Relaxed structures from a DFT study of a regular Al-O bond near the interface of Al2O3 on In-terminated InP(001)

They can include metastable forms and reference structures, such as a clean host or a free molecule. Learned potentials proposed many of the starting structures, and made any amorphous part.

A reaction's end (Al58FH3In56O98P48), relaxed in r2SCAN:
264
Lattice="11.8136 0 0 0 11.8136 0 0.3338 0.4991 31.6408" pbc="T T T"
In 6.465 5.716 0.004
In 0.521 0.13 0.079
In 8.989 3.044 0.142
O 7.889 10.841 0.12
In 2.766 3.31 0.224
In 11.509 6.29 0.172
In 6.062 0.039 0.426
In 8.93 9.226 0.916
In 2.943 9.08 1.007
P 4.511 4.774 1.533
P 7.4 1.789 1.69
P 10.274 4.651 1.69
P 1.535 1.73 1.819
P 1.347 7.416 1.843
P 7.301 7.499 1.759
P 10.641 10.794 1.853
P 4.539 10.655 2.036
In 5.882 3.293 3.128
In 8.954 0.322 3.19
In 11.808 3.212 3.181
In 3.054 6.082 3.214
In 8.835 6.107 3.242
In 0.038 9.125 3.308
In 2.961 0.347 3.382
In 5.966 9.007 3.362
P 4.519 1.808 4.728
P 10.343 1.8 4.737
P 1.523 4.643 4.678
P 7.357 4.667 4.721
P 10.34 7.605 4.698
P 7.484 10.597 4.671
P 4.4 7.608 4.77
P 1.53 10.585 4.783
In 5.976 0.256 6.154
In 11.818 0.279 6.18
In 2.981 3.213 6.207
In 8.855 3.236 6.213
In 5.923 6.153 6.216
In 11.863 6.152 6.152
In 8.905 9.114 6.186
In 2.983 9.127 6.26
P 1.493 1.74 7.666
P 7.394 1.744 7.676
P 4.439 4.692 7.684
P 10.36 4.713 7.654
P 1.48 7.64 7.673
P 7.4 7.663 7.66
P 4.48 10.628 7.668
P 10.354 10.608 7.66
In 2.975 0.274 9.145
In 8.876 0.271 9.134
In 11.822 3.223 9.133
In 2.968 6.174 9.139
In 8.889 6.195 9.133
In 5.929 9.136 9.148
In 11.818 9.131 9.137
In 5.916 3.223 9.157
P 4.427 1.764 10.63
P 10.341 1.75 10.609
P 1.468 4.727 10.6
P 7.398 4.729 10.605
P 4.454 7.636 10.608
P 10.354 7.663 10.627
P 1.465 10.622 10.607
P 7.394 10.626 10.611
In 2.928 9.097 12.029
In 5.938 0.308 12.093
In 11.79 0.269 12.109
In 2.934 3.26 12.073
In 8.875 3.255 12.071
In 5.939 6.193 12.125
In 11.83 6.187 12.113
In 8.865 9.15 12.073
P 4.399 10.59 13.444
P 1.389 1.851 13.536
P 7.407 1.813 13.557
P 4.435 4.694 13.559
P 10.34 4.718 13.575
P 1.472 7.686 13.596
P 7.433 7.69 13.587
P 10.303 10.6 13.594
In 2.908 0.298 14.818
In 8.873 0.346 15.045
In 2.967 6.173 15.014
In 5.922 9.233 14.957
In 5.884 3.218 15.089
In 11.728 3.257 15.143
In 8.918 6.204 15.082
In 11.723 9.076 15.096
P 1.348 10.783 16.349
P 4.522 1.431 16.364
P 4.568 7.622 16.428
P 7.477 4.68 16.502
P 1.48 4.765 16.549
P 7.251 10.81 16.463
P 10.318 1.717 16.659
P 10.471 7.493 16.712
In 2.936 9.179 17.406
In 2.877 2.892 17.478
In 8.786 9.14 17.523
In 6.33 6.434 17.896
F 6.415 2.622 18.084
In 0.218 0.456 18.153
In 8.658 2.936 18.21
O 1.484 7.984 18.354
In 6.144 0.379 18.495
In 0.467 6.196 18.481
H 5.233 3.096 18.61
O 7.253 8.118 18.574
O 1.463 2.018 18.752
O 4.364 3.388 19.054
O 8.001 1.127 19.259
O 2.681 10.175 19.297
H 9.315 4.053 19.36
O 8.63 10.164 19.386
O 3.274 5.961 19.678
Al 1.32 9.037 19.738
O 4.34 0.707 19.759
O 5.632 10.244 19.846
O 0.657 4.567 19.903
O 6.02 5.819 19.93
Al 7.119 9.269 19.923
Al 4.537 4.866 20.027
O 11.431 9.338 20.035
O 11.504 11.784 20.097
Al 1.082 2.889 20.223
Al 10.085 10.634 20.347
Al 3.984 10.853 20.31
O 11.695 6.915 20.628
Al 4.352 2.174 20.838
Al 7.986 1.335 21.014
O 11.392 2.436 21.027
O 6.251 2.154 21.09
O 2.238 8.325 21.09
O 2.574 2.887 21.198
Al 3.017 6.792 21.154
O 9.541 0.396 21.431
Al 0.391 5.458 21.392
O 7.145 8.194 21.383
O 4.698 3.958 21.546
Al 6.178 6.682 21.518
Al 10.959 8.318 21.518
O 9.566 9.527 21.646
Al 11.359 0.766 21.835
O 8.522 3.001 21.751
O 3.174 10.623 21.983
Al 6.731 3.612 22.124
O 2.057 5.614 22.141
O 4.502 6.844 22.11
Al 10.246 3.217 22.163
O 7.285 11.906 22.184
O 4.259 1.129 22.383
O 10.888 4.853 22.417
O 6.884 5.39 22.53
O 1.232 0.868 22.564
Al 3.012 4.038 22.586
O 9.845 7.354 22.642
Al 2.149 9.232 22.624
Al 8.453 8.535 22.688
O 0.333 9.017 22.713
Al 5.934 1.001 22.857
Al 2.828 12.069 23.036
Al 8.952 11.471 23.067
O 10.849 11.442 23.292
O 10.957 2.256 23.47
O 6.464 2.623 23.572
Al 10.205 5.989 23.663
O 1.58 3.678 23.762
O 2.875 8.066 23.774
O 4.118 4.694 23.854
O 8.522 9.937 23.888
Al 1.011 1.993 23.98
Al 3.787 6.511 23.967
O 7.579 7.662 24.021
Al 11.767 10.18 24.017
O 8.781 1.082 24.191
Al 7.176 5.975 24.238
O 1.797 10.309 24.241
O 8.883 5.152 24.443
O 6.105 0.396 24.616
O 2.761 1.185 24.568
O 11.683 6.318 24.607
Al 7.277 1.708 24.831
O 5.289 6.8 24.841
Al 1.145 5.061 24.87
Al 10.256 1.6 25.122
Al 2.395 8.928 25.25
Al 8.146 8.909 25.305
O 12.043 1.406 25.445
Al 4.994 4.503 25.381
O 6.733 4.716 25.408
O 2.586 5.911 25.374
O 10.977 9.522 25.439
O 6.337 9.528 25.582
O 9.417 7.549 25.759
Al 8.469 4.103 25.907
Al 11.342 7.726 25.883
O 10.166 3.291 25.99
Al 5.393 8.12 26.041
Al 3.668 1.349 26.084
O 4.583 2.919 26.133
Al 6.059 11.196 26.082
O 7.773 2.477 26.275
O 1.231 8.277 26.376
O 3.719 8.701 26.365
O 9.706 0.436 26.514
O 1.018 4.243 26.455
O 4.542 11.764 26.763
O 8.564 9.69 26.906
Al 10.244 10.488 26.901
Al 0.737 0.943 27.025
O 4.478 5.288 27.002
Al 2.599 5.05 27.148
Al 11.387 3.558 27.249
O 11.076 6.507 27.211
O 6.545 7.418 27.239
O 12.054 11.137 27.247
O 2.376 1.408 27.331
Al 9.31 6.617 27.25
O 8.619 5.025 27.444
O 6.917 12.055 27.418
Al 8.399 1.264 27.613
Al 2.582 8.051 27.754
Al 4.8 3.609 27.895
O 11.521 1.967 28.062
O 1.909 6.39 28.108
Al 5.538 6.297 28.266
Al 7.639 8.834 28.265
O 3.062 3.765 28.379
O 10.792 9.408 28.434
Al 5.368 12.125 28.543
O 4.878 2.038 28.624
O 6.14 4.598 28.646
Al 12.071 6.108 28.573
O 4.136 7.505 28.551
O 6.063 9.66 28.612
O 8.828 7.453 28.669
O 8.552 2.658 28.78
O 11.655 4.405 28.826
Al 0.399 10.338 28.785
Al 7.869 4.237 28.917
O 1.992 9.491 28.858
Al 3.06 1.896 28.959
O 9.203 12.105 29.055
Al 10.653 1.2 29.436
O 3.674 11.921 29.355
Al 5.156 8.53 29.57
Al 9.996 8.382 29.689
O 11.463 7.098 29.813
O 8.453 9.523 29.774
O 6.123 7.079 29.918
O 11.792 11.69 29.904
Al 3.01 10.475 29.978
Al 8.034 11.192 30.009
O 6.432 11.998 30.021
O 1.733 2.138 30.156
Al 0.561 3.478 30.185
O 8.12 4.834 30.612
O 10.909 2.467 30.738
O 4.163 9.348 30.72
H 4.284 2.978 30.878
O 1.278 4.737 31.189
O 10.368 8.435 31.439
O 2.1 10.814 31.434

A reaction's end (Al58FH3In56O98P48), relaxed in r2SCAN:
264
Lattice="11.8136 0 0 0 11.8136 0 0.3338 0.4991 31.6408" pbc="T T T"
In 6.466 5.722 0
In 0.505 0.148 0.073
In 8.992 3.067 0.149
O 7.901 10.875 0.094
In 2.757 3.323 0.213
In 11.507 6.312 0.16
In 6.07 0.056 0.42
In 8.927 9.252 0.894
In 2.94 9.105 1.008
P 4.52 4.772 1.531
P 7.411 1.798 1.694
P 10.289 4.666 1.69
P 1.543 1.736 1.815
P 1.357 7.423 1.836
P 7.317 7.508 1.751
P 10.645 10.801 1.852
P 4.556 10.662 2.036
In 5.894 3.299 3.131
In 8.967 0.33 3.193
In 11.823 3.218 3.18
In 3.069 6.089 3.205
In 8.847 6.116 3.241
In 0.047 9.129 3.302
In 2.974 0.353 3.379
In 5.98 9.007 3.359
P 4.542 1.803 4.73
P 10.367 1.797 4.74
P 1.55 4.641 4.673
P 7.379 4.665 4.725
P 10.361 7.604 4.7
P 7.506 10.591 4.669
P 4.421 7.602 4.77
P 1.55 10.579 4.78
In 0.077 6.147 6.144
In 6.003 0.248 6.153
In 11.842 0.27 6.184
In 3.007 3.208 6.206
In 8.881 3.229 6.216
In 5.944 6.148 6.221
In 8.929 9.112 6.189
In 3.001 9.118 6.259
P 10.402 4.701 7.649
P 1.527 1.726 7.667
P 7.435 1.721 7.681
P 4.469 4.677 7.692
P 1.507 7.622 7.679
P 7.433 7.65 7.664
P 4.512 10.612 7.662
P 10.387 10.591 7.671
In 3.011 0.254 9.14
In 11.86 3.21 9.134
In 2.99 6.151 9.149
In 8.937 6.183 9.126
In 5.96 9.124 9.148
In 8.918 0.252 9.155
In 5.956 3.203 9.153
In 11.844 9.103 9.15
P 4.471 1.738 10.627
P 10.4 1.734 10.621
P 1.5 4.698 10.627
P 7.469 4.693 10.587
P 4.491 7.611 10.601
P 1.511 10.592 10.602
P 7.433 10.595 10.624
P 10.389 7.629 10.653
In 2.962 9.062 12.029
In 11.858 0.244 12.111
In 5.985 0.293 12.094
In 2.978 3.221 12.081
In 8.943 3.243 12.086
In 6.008 6.162 12.077
In 8.888 9.106 12.104
In 11.854 6.143 12.155
P 4.458 10.55 13.43
P 4.535 4.654 13.52
P 1.484 1.784 13.573
P 7.47 1.793 13.56
P 7.457 7.609 13.607
P 1.51 7.66 13.605
P 10.336 10.601 13.568
P 10.374 4.676 13.657
In 3.085 6.159 14.94
In 5.973 9.197 14.947
In 3.004 12.029 14.869
In 8.918 0.32 15.063
In 5.968 3.207 15.077
In 11.682 9.03 15.072
In 11.757 3.132 15.166
In 8.953 6.187 15.183
P 1.358 10.743 16.332
P 4.719 1.361 16.375
P 1.786 4.497 16.384
P 4.552 7.655 16.435
P 7.318 10.738 16.453
P 10.365 1.638 16.722
P 7.405 4.645 16.657
P 10.541 7.468 16.718
In 2.85 9.127 17.483
In 8.889 9.121 17.543
In 3.114 2.711 17.626
In 6.291 6.54 17.946
In 0.34 0.367 18.213
In 8.787 3.053 18.203
O 1.475 7.785 18.363
In 6.007 12.014 18.405
In 1.466 5.758 18.459
O 7.347 8.146 18.595
O 1.472 2.033 18.774
O 7.684 1.414 19.17
O 4.372 3.253 19.171
H 9.639 4.026 19.336
O 2.499 10.053 19.337
O 8.58 10.276 19.385
O 4.163 0.629 19.717
O 3.232 5.765 19.706
Al 1.132 8.669 19.839
O 5.55 10.231 19.756
O 5.65 6.341 19.934
Al 7.098 9.316 19.904
H 6.361 2.266 20.02
O 0.636 4.579 19.961
Al 4.746 4.767 19.98
O 11.284 9.284 19.968
F 6.713 4.224 20.126
O 11.541 11.739 20.138
Al 1.057 2.889 20.251
Al 10.073 10.636 20.328
Al 3.833 10.782 20.278
Al 4.162 2.167 20.747
O 11.923 7.11 20.809
Al 8.023 1.321 20.976
O 6.128 2.075 20.953
O 11.357 2.425 21.002
O 2.363 8.271 21.101
Al 3.096 6.716 21.18
O 9.527 0.408 21.348
O 2.503 2.87 21.267
Al 0.41 5.54 21.416
O 7.104 8.33 21.419
O 4.666 3.971 21.587
Al 6.109 6.836 21.575
Al 10.915 8.385 21.577
O 8.504 2.97 21.665
O 9.535 9.623 21.7
Al 11.357 0.768 21.814
Al 6.677 3.73 21.92
O 3.153 10.613 21.991
Al 10.218 3.244 22.118
O 7.256 11.918 22.111
O 2.08 5.603 22.166
O 4.471 6.894 22.246
O 4.226 1.113 22.334
O 10.849 4.902 22.353
O 6.86 5.487 22.492
O 1.205 0.87 22.575
Al 3.028 4.046 22.611
O 9.802 7.406 22.64
Al 2.166 9.213 22.607
Al 8.406 8.595 22.711
O 0.346 9.136 22.669
Al 5.88 0.951 22.84
Al 8.944 11.463 23.023
Al 2.8 12.064 23.045
O 10.815 11.487 23.268
O 6.462 2.618 23.362
O 10.938 2.317 23.45
Al 10.19 6.018 23.632
O 1.561 3.709 23.782
O 2.819 8.097 23.833
O 4.09 4.727 23.896
O 8.47 9.983 23.912
Al 0.995 2.029 23.964
Al 3.746 6.546 24.012
O 7.536 7.696 24.03
Al 11.786 10.265 24.008
O 8.77 1.108 24.111
Al 7.168 5.992 24.205
O 1.802 10.382 24.259
O 8.873 5.178 24.414
O 2.76 1.237 24.548
O 6.103 0.448 24.582
O 11.665 6.348 24.58
Al 7.272 1.793 24.696
Al 1.123 5.084 24.882
O 5.243 6.822 24.905
Al 10.232 1.624 25.078
Al 8.107 8.939 25.318
Al 2.369 9.002 25.28
O 12.019 1.407 25.411
Al 4.979 4.573 25.403
O 6.723 4.728 25.369
O 2.552 5.938 25.413
O 10.972 9.562 25.403
O 6.304 9.571 25.592
O 9.4 7.589 25.749
Al 8.459 4.126 25.884
Al 11.327 7.764 25.869
O 10.15 3.312 25.973
Al 3.655 1.403 26.07
O 4.576 2.967 26.137
Al 5.361 8.165 26.071
Al 6.051 11.255 26.059
O 7.759 2.49 26.184
O 1.205 8.318 26.392
O 3.692 8.76 26.396
O 9.681 0.455 26.463
O 0.988 4.268 26.467
O 4.532 11.816 26.734
O 8.547 9.717 26.908
Al 10.227 10.515 26.879
Al 0.719 0.969 26.998
O 4.462 5.322 27.031
Al 11.356 3.58 27.246
Al 2.576 5.077 27.158
O 11.059 6.53 27.19
Al 9.293 6.648 27.236
O 12.032 11.167 27.237
O 2.356 1.439 27.312
O 6.533 7.459 27.254
O 8.598 5.055 27.418
O 6.9 12.084 27.412
Al 8.383 1.288 27.556
Al 2.561 8.077 27.766
Al 4.783 3.639 27.902
O 11.501 1.984 28.043
O 1.889 6.416 28.122
Al 5.526 6.326 28.277
Al 7.627 8.857 28.269
O 3.039 3.785 28.381
O 10.781 9.423 28.412
Al 5.356 12.156 28.534
O 4.858 2.064 28.625
O 6.131 4.625 28.65
Al 12.046 6.125 28.558
O 4.123 7.536 28.558
O 6.058 9.689 28.628
O 8.529 2.683 28.71
O 8.817 7.473 28.664
O 11.624 4.425 28.824
Al 0.381 10.36 28.772
Al 3.039 1.914 28.946
Al 7.861 4.26 28.897
O 1.97 9.516 28.867
O 9.191 12.129 29.015
O 3.658 11.939 29.334
Al 10.64 1.213 29.418
Al 5.146 8.558 29.577
Al 9.991 8.403 29.678
O 11.439 7.109 29.803
O 8.452 9.547 29.77
O 6.109 7.102 29.928
O 11.774 11.704 29.899
Al 2.995 10.501 29.978
Al 8.027 11.221 29.983
O 6.424 12.029 30.015
O 1.713 2.151 30.146
Al 0.545 3.495 30.175
O 8.122 4.84 30.6
O 10.889 2.482 30.722
O 4.149 9.376 30.721
H 4.274 3 30.863
O 1.267 4.748 31.184
O 10.379 8.468 31.426
O 2.099 10.846 31.441

A reaction's end (Al58FH3In56O98P48), relaxed in r2SCAN:
264
Lattice="11.8136 0 0 0 11.8136 0 0.3338 0.4991 31.6408" pbc="T T T"
In 6.465 5.729 0.001
In 0.52 0.137 0.076
In 8.993 3.059 0.141
O 7.899 10.852 0.112
In 2.766 3.322 0.22
In 11.509 6.311 0.161
In 6.074 0.052 0.428
In 8.941 9.243 0.915
In 2.952 9.094 1.008
P 4.521 4.782 1.534
P 7.413 1.8 1.693
P 10.288 4.665 1.685
P 1.548 1.737 1.819
P 1.358 7.425 1.839
P 7.317 7.51 1.757
P 10.653 10.806 1.856
P 4.553 10.665 2.036
In 5.901 3.309 3.128
In 8.973 0.341 3.193
In 11.829 3.23 3.176
In 3.072 6.099 3.209
In 8.855 6.122 3.24
In 0.059 9.139 3.306
In 2.983 0.365 3.382
In 5.987 9.022 3.359
P 4.547 1.822 4.731
P 10.369 1.816 4.736
P 1.547 4.659 4.675
P 7.384 4.678 4.723
P 10.364 7.619 4.698
P 7.508 10.611 4.67
P 4.423 7.623 4.767
P 1.556 10.597 4.781
In 0.082 6.173 6.15
In 6.011 0.274 6.157
In 11.849 0.297 6.176
In 3.012 3.235 6.202
In 8.889 3.252 6.215
In 5.954 6.174 6.21
In 8.935 9.133 6.185
In 3.013 9.145 6.26
P 1.53 1.757 7.66
P 7.439 1.753 7.683
P 4.471 4.716 7.679
P 10.401 4.73 7.654
P 1.514 7.656 7.678
P 7.434 7.678 7.658
P 4.515 10.644 7.667
P 10.392 10.622 7.659
In 3.013 0.294 9.14
In 8.931 0.285 9.146
In 5.955 3.246 9.139
In 11.872 3.246 9.13
In 3.01 6.199 9.145
In 8.934 6.217 9.128
In 11.854 9.15 9.141
In 5.968 9.153 9.146
P 4.47 1.792 10.617
P 10.409 1.77 10.614
P 1.524 4.739 10.609
P 7.439 4.746 10.589
P 4.491 7.666 10.617
P 10.4 7.672 10.633
P 1.506 10.646 10.605
P 7.447 10.627 10.611
In 8.929 3.282 12.047
In 2.959 9.129 12.041
In 5.991 0.334 12.055
In 11.866 0.301 12.129
In 2.994 3.28 12.086
In 5.991 6.214 12.109
In 11.89 6.204 12.119
In 8.909 9.147 12.091
P 4.456 10.642 13.423
P 7.482 1.809 13.525
P 1.498 1.855 13.588
P 4.509 4.713 13.57
P 10.382 4.73 13.565
P 1.519 7.709 13.603
P 7.48 7.666 13.601
P 10.348 10.637 13.573
In 3.053 0.323 14.9
In 5.976 9.268 14.906
In 6.029 3.256 15.032
In 3.054 6.22 15.018
In 8.902 0.334 15.057
In 11.716 3.216 15.113
In 9.03 6.239 15.127
In 11.722 9.092 15.084
P 1.406 10.807 16.33
P 1.496 4.758 16.45
P 4.621 7.715 16.39
P 4.686 1.544 16.472
P 7.252 10.821 16.457
P 7.578 4.641 16.561
P 10.394 1.657 16.67
P 10.535 7.548 16.721
In 2.896 2.945 17.419
In 2.959 9.203 17.416
In 8.785 9.128 17.489
H 5.303 4.088 17.584
O 4.691 4.769 17.896
In 6.286 6.419 17.879
In 0.323 0.415 18.185
In 8.835 2.994 18.177
O 1.508 7.96 18.319
In 6.026 12.089 18.504
In 1.13 5.987 18.624
O 7.286 8.088 18.559
O 1.504 2.043 18.762
O 7.716 1.408 19.163
F 4.132 3.023 19.323
O 2.62 10.146 19.313
H 9.533 4.004 19.387
O 8.578 10.218 19.353
O 3.123 5.875 19.708
Al 1.281 8.959 19.74
O 4.299 0.597 19.844
Al 4.525 4.796 19.767
O 5.591 10.168 19.801
O 5.93 5.895 19.941
Al 7.114 9.23 19.901
O 0.674 4.497 20.012
O 11.394 9.3 19.997
O 11.496 11.754 20.098
Al 1.088 2.817 20.288
Al 10.058 10.607 20.317
Al 3.94 10.756 20.348
O 11.816 6.924 20.706
Al 4.274 2.08 20.918
Al 7.895 1.373 20.972
O 11.355 2.4 21.026
O 2.27 8.29 21.078
O 6.15 2.113 21.159
Al 3.008 6.739 21.212
O 9.469 0.403 21.345
O 2.531 2.799 21.322
O 4.663 4.006 21.446
O 7.112 8.184 21.381
Al 0.372 5.438 21.465
Al 6.124 6.672 21.527
Al 10.948 8.29 21.505
O 9.535 9.491 21.6
O 8.451 3.006 21.713
Al 11.313 0.739 21.82
O 3.156 10.572 22.009
Al 10.184 3.195 22.144
Al 6.6 3.631 22.123
O 2.05 5.59 22.207
O 4.47 6.859 22.157
O 7.241 11.902 22.154
O 10.833 4.829 22.424
O 4.208 1.068 22.462
O 6.837 5.391 22.546
O 1.18 0.812 22.588
Al 3.007 4.025 22.597
O 9.827 7.342 22.633
Al 2.128 9.191 22.614
Al 8.426 8.521 22.669
O 0.317 9.034 22.686
Al 5.9 0.991 22.869
Al 8.889 11.481 23.024
Al 2.767 11.993 23.099
O 10.777 11.42 23.229
O 10.911 2.248 23.459
O 6.412 2.632 23.587
Al 10.172 5.982 23.668
O 1.552 3.665 23.783
O 2.825 8.047 23.795
O 4.125 4.67 23.851
O 8.49 9.937 23.854
Al 0.977 1.982 23.973
Al 3.762 6.498 23.982
O 7.56 7.66 24.019
Al 11.736 10.197 23.982
O 8.745 1.086 24.167
Al 7.139 5.977 24.245
O 1.779 10.326 24.228
O 8.851 5.158 24.455
O 6.101 0.388 24.622
O 2.706 1.168 24.599
O 11.664 6.31 24.597
Al 7.251 1.718 24.826
Al 1.122 5.048 24.878
O 5.264 6.801 24.852
Al 10.216 1.609 25.113
Al 2.367 8.943 25.252
Al 8.125 8.917 25.284
O 11.998 1.394 25.433
Al 4.975 4.482 25.391
O 6.709 4.718 25.425
O 2.574 5.884 25.379
O 10.963 9.534 25.413
O 6.317 9.53 25.58
O 9.406 7.558 25.748
Al 8.443 4.107 25.911
Al 11.323 7.731 25.869
O 10.142 3.295 25.989
Al 5.371 8.125 26.044
Al 3.638 1.342 26.094
O 4.559 2.907 26.147
Al 6.045 11.197 26.089
O 7.756 2.476 26.272
O 1.207 8.282 26.375
O 3.695 8.711 26.364
O 9.676 0.439 26.501
O 0.992 4.242 26.468
O 4.525 11.763 26.767
O 8.546 9.695 26.888
Al 10.226 10.493 26.884
Al 0.711 0.947 27.013
O 4.461 5.278 27.01
Al 2.581 5.043 27.153
O 11.058 6.508 27.2
Al 9.293 6.623 27.239
O 6.528 7.421 27.238
O 12.031 11.141 27.238
O 2.349 1.403 27.341
Al 11.358 3.561 27.254
O 8.603 5.031 27.446
O 6.9 12.056 27.429
Al 8.382 1.267 27.612
Al 2.563 8.051 27.752
Al 4.782 3.606 27.908
O 11.499 1.968 28.058
O 1.891 6.391 28.105
Al 5.523 6.295 28.264
Al 7.623 8.84 28.252
O 3.041 3.76 28.388
O 10.774 9.411 28.419
O 4.121 7.507 28.544
Al 5.352 12.122 28.549
O 4.86 2.035 28.637
Al 12.051 6.108 28.564
O 6.044 9.665 28.602
O 6.125 4.598 28.655
O 8.813 7.46 28.658
O 8.533 2.662 28.779
O 11.633 4.407 28.831
Al 0.38 10.341 28.776
Al 7.856 4.243 28.919
O 1.971 9.491 28.856
Al 3.041 1.889 28.963
O 9.194 12.11 29.05
Al 10.644 1.2 29.438
O 3.657 11.917 29.357
Al 5.142 8.532 29.562
Al 9.981 8.389 29.678
O 11.444 7.1 29.804
O 8.436 9.527 29.763
O 6.108 7.082 29.916
O 11.783 11.689 29.902
Al 2.99 10.471 29.977
Al 8.026 11.196 30.004
O 6.421 11.995 30.028
O 1.72 2.137 30.164
Al 0.554 3.483 30.185
O 8.116 4.843 30.612
O 10.902 2.469 30.739
O 4.148 9.346 30.714
H 4.284 2.994 30.875
O 1.276 4.742 31.186
O 10.372 8.459 31.424
O 2.093 10.816 31.44
